Calculated properties

SevenNet-0 (machine-learned potential) predicts that gold cadmium gallium telluride (AuCd$_2$GaTe$_4$) (I$\bar{4}$2m) has a compression modulus of 37 GPa.